First-principles data

Q: What does DFT (r2SCAN) give for an O atom (neighbours Ga at 1.96 Å (which has 5 O), Ga at 1.99 Å (4 O), In at 2.31 Å (6 O), In at 2.41 Å (7 O); 2.33 Å from the defect) at an O vacancy with one H 3.1 Å away (charge 0; as H on metal; the missing O was bonded to 1 In and 2 Ga; the metals nearest to the vacant site are Ga at 1.9 Å, Ga at 2.2 Å, In at 2.2 Å, Ga at 2.6 Å and Ga at 3.5 Å) in amorphous In-Ga oxide (In:Ga = 1:1) (remark: not checked against measurements; a learned potential made the glass; it may ionize in a larger cell; this form is never the stable one in HSE06)?
A: The oxygen-17 isotropic hyperfine coupling (HFC) is -38.3 MHz, the ¹⁷O HFC tensor principal value of least magnitude is -29.0 MHz, the intermediate-magnitude principal component of the oxygen-17 hyperfine interaction is -29.2 MHz and the principal ¹⁷O HFCC (largest in magnitude) is -56.8 MHz.

Task: estimate the r2SCAN+rVV10 result for the Mo(110)/w-Al0.67Sc0.33N(0001)/Mo(110) capacitor in short circuit (8 cation planes thick, ordered alloy with zigzag chains of the rarer cation, bcc Mo strained to fit the film, abrupt single-domain model, with Ru in place of the metal of the electrode's first plane at its top interface, polarized toward the top interface, planes counted from the interface that the polarization points away from) (remark: not checked against measurements; an electrode reconstructed).
Answer: average cation charge from Bader analysis in cation layer 7 2.22 e and average cation charge from Bader analysis in cation layer 8 2.11 e

Q: What does r2SCAN+rVV10 give for a Pca2_1 Hf0.5Zr0.5O2 (001) slab in vacuum (6 cation layers) (polar axis c, Hf and Zr in alternate planes, 1×2 cell, with 2 × (OH⁻ added on the positive face and H⁺ added on the negative face), doped with 1 N for O and 1 F for O per 53 Å² cell, dopants in the outermost cation layer at the polarization's negative face) (remark: this method missed its lab check)?
A: The segregation energy relative to dopants at the film center (negative when segregation is favored) is -1.677 eV per N.

Task: estimate the RPBE//r2SCAN+rVV10 result for the reaction O-H* + NbF5 → O-NbF4* + HF (first ligand exchange) on monoclinic HfO2(-111) hydroxylated to 2.3 terminal OH/nm² and 2.3 bridging OH/nm² (simulation cell of area 1.31 nm²) (remark: not checked against measurements; other bonds change too).
Answer: binding energy of the reactant to the surface (negative if bound) -1.35 eV

Q: What does r2SCAN+rVV10 give for InMe3 adsorbed on bare Si(111), with adatoms and rest atoms (2×2) (molecular adsorption, coverage 0.65 nm⁻²) (remark: this method missed its lab check; at best metastable, as a reacted form is lower in r2SCAN+rVV10)?
A: The adsorption energy E_ads (negative = exothermic) is -1.07 eV.

Q: What does G0W0@ωB97X-D3(BJ)//ωB97X-D3(BJ) give for gaseous SiMe2(NHtBu) (name: (tert-butylamido)dimethylsilicon) (remark: not checked against measurements)?
A: The IE of occupied level 7, numbered from the top with degenerate levels merged is 12.2 eV, the IE of occupied level 8, numbered from the top with degenerate levels merged is 12.4 eV, the IE of occupied level 9, numbered from the top with degenerate levels merged is 13.2 eV, the IE of occupied level 10, numbered from the top with degenerate levels merged is 13.6 eV, the IE of occupied level 11, numbered from the top with degenerate levels merged is 13.9 eV and the IE of occupied level 12, numbered from the top with degenerate levels merged is 14.3 eV.

Task: estimate the HSE06-D3(BJ) on r2SCAN+rVV10 geometries result for a SnS2-supported SnSSe layer (Se-Sn-S upward) in AbC BaC registry (site order bottom to top, uppercase = anion, coherently strained layers) (remark: not checked against measurements).
Answer: electrostatic potential difference (vacuum above minus vacuum below) -290.6 mV

Task: estimate the PBE0-D3(BJ)/SMD//B3LYP-D4 result for the aqueous cleavage of the Ti-O bond of Ti(OSiH3)2(OH)-OSiH3 (a cluster model of a silicate of Ti) by OH⁻ (3 further explicit waters, etchant at 1 mol/L, hydrolysis) (remark: this method missed its lab check; the change with temperature is unreliable; the metal has fewer neighbors than in many solids, so may react far more easily than its film; the metal may hold too few waters; ωB97M-V's barriers on metals are below measured ones; forms with a further bridge, which can be much lower, were left out).
Answer: log10 of the pseudo-first-order Eyring rate constant per bond in s⁻¹ at 80 °C and 1 mol/L etchant 8.8

Q: What does DFT (PBEsol) give for the point defect Au_Ge in zincblende Ge0.5Si0.5 (ordered host, defect in charge state +1) (remark: rough, as its electronic state depends on the k-points)?
A: The Au–Si interatomic distance (4 closest Si neighbours) is 2.40 Å.

Q: What does rev-vdW-DF2 give for the reaction Co(acac)3* → Co(CH3C(O)CHC(CH2)O)(acac)2* + H* on Si-terminated CoSi2(111) precovered with 2.0 acac per nm² (1.49 nm² cell, acac: acetylacetonate)?
A: The C-H bond length in the transition state (breaking bond) is 1.57 Å, the transition-state imaginary-mode wavenumber with immobile slab atoms, sign dropped is 1277 cm⁻¹, the transition-state net Bader charge of the adsorbate is -0.47 e and the zero-point energy correction to the forward activation energy is -0.18 eV.

Q: What does rev-vdW-DF2 give for the band of the antisymmetric Si-N stretch of NH bonded to two Si (one mode per cell) at the reacting site before the step Mo(CO)6 → Mo(CO)5* + CO on (0001) face of beta-Si3N4 carrying 6.0 NH2 sites and 6.0 NH sites per nm² (simulation cell of 1.5 nm²)?
A: The average length of the stretching bonds is 1.718 Å.

Task: estimate the PBEsol on HSE06 geometries result for the point defect Mn_Ga in zincblende gallium arsenide (space group F-43m) (charge -1, spin 5/2, about Td symmetry, nucleus: Mn with 4 As at 2.51 Å, part of the defect and with the most spin).
Answer: ∫(ρ↑ − ρ↓) dV over the atom's Voronoi cell 4.380 electrons